DFT results

formula  symmetry  system  theory  largest local d moment surviving at long times in the paramagnet [μB]  largest instantaneous d-electron local moment [μB]  quasi-particle mass in units of the bare band mass
Ta-Mo compound Ta5Mo4  I4/mmm  (100) surface plane, 4.8 Å thick  PBEsol+DMFT  0.269  1.831  1.148